lithium-doped CuScO<sub>2</sub> with a dopant concentration of 10^20.7 cm⁻³, grown at 1100 °C with anion and copper shares of 1 and 1 respectively by HSE06 with PBEsol spin-orbit and vibrational shifts -> acceptor ionization energy 0.256 eV
Si with 7% Ge, doped with 10^18.55 cm⁻³ B, grown at 900 °C by HSE (25% exact exchange in Si, 33% in Ge) -> acceptor ionization energy 0.0269 eV